L12 Ga$_3$Sc (Pm-3m, #221), -2.25% biaxial strain in the (111) plane / GGA-PBEsol / intrinsic resistivity at 300 K: 11.5 μΩ-cm
Li (Im-3m), -1.5% biaxial strain in the (001) plane / r²SCAN / intrinsic resistivity at 300 K: 10.0 μΩ-cm; vs experiment: unstrained Li (bcc, Im-3m): resistivity 8.55 μΩ cm (273 K)
rock-salt CHf (Fm-3m, #225) / r²SCAN / intrinsic resistivity at 300 K: 13.1 μΩ-cm; vs experiment: resistivity 37 μΩ cm (298 K)
Al$_3$NiPt (P3m1, #156) / GGA-PBEsol / intrinsic resistivity at 300 K: 5.8 μΩ-cm